First-principles data

wurtzite AlN [P6_3mc, no. 186], uniaxial strain ε = +1% along [0001]
functional: DFT-PBEsol
energy difference ΔE with respect to the unstrained lattice: 1.022 meV per atom
σ (uniaxial, tension positive): 3.160 GPa

zinc-blende BP [F-43m, no. 216], under biaxial strain of -3.6% in the (111) plane
functional: GFN1-xTB (tight binding)
energy difference ΔE with respect to the unstrained lattice: 43.52 meV per atom
direction-averaged in-plane stress σ_ip (positive for tension): -17.28 GPa

BaMnWO6 [P312], +1% uniaxial strain along [11-20]
functional: CHGNet 0.3.0 (machine-learned potential)
energy difference ΔE with respect to the unstrained lattice: 0.381 meV per atom
σ (uniaxial, tension positive): 0.845 GPa

RuLaBa2O6 [R-3, no. 148], uniaxial strain ε = -1% along [0001]
functional: PET-OMat-S+D3(BJ) (machine-learned potential)
remark: not the ground state
energy difference ΔE with respect to the unstrained lattice: 0.568 meV per atom
σ (uniaxial, tension positive): -1.162 GPa

BiAuSr2O6 [C2/m, no. 12], under biaxial strain of +1.6% in the (010) plane
functional: MACE-MPA-0+D3(BJ) (machine-learned potential)
energy difference ΔE with respect to the unstrained lattice: 3.308 meV per atom
direction-averaged in-plane stress σ_ip (positive for tension): 2.127 GPa

AgCs3Te [P6_3/m, no. 176], -1.5% [0001] uniaxial strain, lateral dimensions fixed
functional: DFT-HSE06
energy difference ΔE with respect to the unstrained lattice: 0.944 meV per atom
σ (uniaxial, tension positive): -0.409 GPa

antifluorite Li2O, (110) in-plane biaxial strain of +2.4%, no out-of-plane cell relaxation
functional: DFT-PBEsol
energy difference ΔE with respect to the unstrained lattice: 5.704 meV per atom
direction-averaged in-plane stress σ_ip (positive for tension): 4.503 GPa

Nb [Im-3m], -1% biaxial strain in the (001) plane
functional: SevenNet-0 (machine-learned potential)
energy difference ΔE with respect to the unstrained lattice: 1.600 meV per atom
direction-averaged in-plane stress σ_ip (positive for tension): -1.414 GPa

Sn2Ge2STe3 [R3m, no. 160], under biaxial strain of -1.5% in the (0001) plane
functional: DFT (LDA)
energy difference ΔE with respect to the unstrained lattice: 3.464 meV per atom
direction-averaged in-plane stress σ_ip (positive for tension): -1.399 GPa

In2AlMg [I-4m2, no. 119], under biaxial strain of -1.5% in the (001) plane
functional: MACE-MPA-0 (machine-learned potential)
energy difference ΔE with respect to the unstrained lattice: 1.608 meV per atom
direction-averaged in-plane stress σ_ip (positive for tension): -0.765 GPa

BeTe [F-43m], -0.5% uniaxial strain along [001]
functional: DFT-r2SCAN
energy difference ΔE with respect to the unstrained lattice: 0.146 meV per atom
σ (uniaxial, tension positive): -0.396 GPa

PbO2 [I41/amd], -1.5% biaxial strain in the (100) plane
functional: DFT-r2SCAN
energy difference ΔE with respect to the unstrained lattice: 4.871 meV per atom
direction-averaged in-plane stress σ_ip (positive for tension): -3.366 GPa

zinc-blende SiGe [F-43m, no. 216], under biaxial strain of -1% in the (110) plane
functional: AM05
energy difference ΔE with respect to the unstrained lattice: 2.598 meV per atom
direction-averaged in-plane stress σ_ip (positive for tension): -1.898 GPa

Al2GaP2As [I-4m2, no. 119], uniaxial strain ε = +1.5% along [110]
functional: DFT-PBEsol
energy difference ΔE with respect to the unstrained lattice: 1.212 meV per atom
σ (uniaxial, tension positive): 1.277 GPa

A15 Cr3Ge, under biaxial strain of -3% in the (111) plane
functional: CHGNet 0.3.0 (machine-learned potential)
energy difference ΔE with respect to the unstrained lattice: 13.89 meV per atom
direction-averaged in-plane stress σ_ip (positive for tension): -6.192 GPa

PdPtTa2 [Cmmm, no. 65], under biaxial strain of +1% in the (001) plane
functional: DFT-r2SCAN
remark: doubtful
energy difference ΔE with respect to the unstrained lattice: 4.903 meV per atom

wurtzite CdSe [P6_3mc, no. 186], uniaxial strain ε = +1% along [1-100]
functional: BEEF-vdW
energy difference ΔE with respect to the unstrained lattice: 0.267 meV per atom
σ (uniaxial, tension positive): 0.381 GPa

NbRb3SeTe3 [R3m, no. 160], under biaxial strain of -2.4% in the (0001) plane
functional: PET-MAD-S 1.6 (machine-learned potential)
energy difference ΔE with respect to the unstrained lattice: 3.229 meV per atom
direction-averaged in-plane stress σ_ip (positive for tension): -0.502 GPa

scheelite-type VYO4, under biaxial strain of -1% in the (100) plane
functional: DFT-PBEsol
energy difference ΔE with respect to the unstrained lattice: 1.585 meV per atom
direction-averaged in-plane stress σ_ip (positive for tension): -2.184 GPa

Al2S3 [C2/m, no. 12], under biaxial strain of -2% in the (001) plane
functional: r2SCAN+D3(BJ)
energy difference ΔE with respect to the unstrained lattice: 7.525 meV per atom
direction-averaged in-plane stress σ_ip (positive for tension): -2.788 GPa

ZnNiNa2O4 [P2/m, no. 10], uniaxial strain ε = -1.2% along [100]
functional: DFT-HSE06
energy difference ΔE with respect to the unstrained lattice: 0.954 meV per atom
σ (uniaxial, tension positive): -2.551 GPa

IrKS2 [R3m, no. 160], uniaxial strain ε = -1.5% along [0001]
functional: SCAN
energy difference ΔE with respect to the unstrained lattice: 1.373 meV per atom
σ (uniaxial, tension positive): -1.421 GPa

1T-SnSe2 [P-3m1, no. 164], under biaxial strain of -1.5% in the (0001) plane
functional: r2SCAN+D3(BJ)
energy difference ΔE with respect to the unstrained lattice: 5.070 meV per atom
direction-averaged in-plane stress σ_ip (positive for tension): -2.099 GPa

Mg2Cd2STe3 [Cm], -3.6% biaxial strain in the (001) plane, other dimensions held
functional: BEEF-vdW
energy difference ΔE with respect to the unstrained lattice: 24.75 meV per atom
direction-averaged in-plane stress σ_ip (positive for tension): -3.458 GPa

SnSb2Te4 [R-3m, no. 166], under biaxial strain of -2.4% in the (0001) plane
functional: DFT (LDA)
energy difference ΔE with respect to the unstrained lattice: 8.687 meV per atom
direction-averaged in-plane stress σ_ip (positive for tension): -1.834 GPa

Ag6SrF8 [R-3, no. 148], uniaxial strain ε = +3% along [1-100]
functional: DFT-PBEsol
energy difference ΔE with respect to the unstrained lattice: 0.584 meV per atom
σ (uniaxial, tension positive): 0.404 GPa

Al3ScInN5 [R3m, no. 160], uniaxial strain ε = +1.2% along [0001]
functional: DFT-r2SCAN
energy difference ΔE with respect to the unstrained lattice: 1.857 meV per atom
σ (uniaxial, tension positive): 4.072 GPa

La4Se3O4 [Amm2], -0.8% biaxial strain in the (010) plane
functional: DFT-r2SCAN
energy difference ΔE with respect to the unstrained lattice: 1.236 meV per atom
direction-averaged in-plane stress σ_ip (positive for tension): -1.179 GPa

wurtzite BeO [P6_3mc, no. 186], +2% [11-20] uniaxial strain, lateral dimensions fixed
functional: Tersoff (force field)
energy difference ΔE with respect to the unstrained lattice: 4.209 meV per atom
σ (uniaxial, tension positive): 9.009 GPa

AlGa2N3 [I-4m2, no. 119], +1.6% [110] uniaxial strain, lateral dimensions fixed
functional: WC
energy difference ΔE with respect to the unstrained lattice: 2.438 meV per atom
σ (uniaxial, tension positive): 4.324 GPa

CdI2-type HfS2, uniaxial strain ε = +3% along [1-100]
functional: MACE-MPA-0+D3(BJ) (machine-learned potential)
energy difference ΔE with respect to the unstrained lattice: 8.377 meV per atom
σ (uniaxial, tension positive): 4.086 GPa

GaAl3Mo4Zr4 [Amm2, no. 38], under biaxial strain of +2.4% in the (001) plane
functional: r2SCAN+SOC
remark: doubtful
energy difference ΔE with respect to the unstrained lattice: 19.01 meV per atom